DFT results

Task: estimate the r2SCAN ΔSCF on r2SCAN+rVV10 geometries result for a C atom (in C10H24MoN3; bonded to N and 3 C; C-N 1.44 Å, C-C 1.53 to 1.54 Å) of the adsorbed product of the step O-H* + Mo(NtBu)2(NMe2)2 → O-Mo(NtBu)2(NMe2)* + HNMe2 on OH-terminated m-HfO2(-111) (terminal OH: 2.3 nm⁻², bridging OH: 2.3 nm⁻²) (at a coverage of 0.76/nm²) (remark: not checked against measurements; the product may have lower forms).
Answer: core-level C 1s binding-energy shift (relative to C bonded to N and 3 C in gaseous Mo(NtBu)2(NMe2)2) 0.35 eV, initial-state part of the C 1s shift (relative to C bonded to N and 3 C in gaseous Mo(NtBu)2(NMe2)2) 1.14 eV and final-state (screening) part of the C 1s shift (relative to C bonded to N and 3 C in gaseous Mo(NtBu)2(NMe2)2) -0.79 eV

Task: estimate the PBEsol ΔSCF on r2SCAN+rVV10 geometries result for a C atom (in a molecule with no bond to the surface; bonded to 2 H, O and C) of intact adsorbed EtOH on amorphous SiO2 with a surface OH density of 4.1 nm⁻² (at a coverage of 0.69/nm²) (remark: not checked against measurements; one small patch, and a learned potential made the glass; the surface is metastable, as it has a lower form).
Answer: core-level C 1s binding-energy shift (relative to C bonded to 2 H, O and C in gaseous EtOH) -0.27 eV

Task: estimate the r2SCAN ΔSCF on r2SCAN+rVV10 geometries result for a C atom (in CO2; bonded to 2 O, and to Si of the surface) of reacted CO2 (inserted into a surface Si-Si bond) on Si(100)-(2×1) with every dimer capped by one OH and one H, the OH groups aligned on one side of the row (at a coverage of 0.85/nm²) (remark: not checked against measurements; other products may be lower; less sure, as electrons probably drifted into a level that the hole pulls down).
Answer: C 1s core-level shift with respect to C bound to 2 O atoms in gaseous CO2 -5.76 eV and final-state effect on the C 1s core-electron binding energy shift from C bonded to 2 O in gaseous CO2 -4.39 eV

Task: estimate the PBEsol ΔSCF on r2SCAN+rVV10 geometries result for a C atom (bonded to O and Co) of intact adsorbed CoCp(CO)2 on bare amorphous InGaZnO4 (coverage 0.86 per nm²) (remark: not checked against measurements; one small patch, and a learned potential made the glass; a bond of the surface opens; less sure, as electrons probably drifted into a level that the hole pulls down).
Answer: core-level C 1s binding-energy shift (relative to C bonded to O and Co in gaseous CoCp(CO)2) -0.06 eV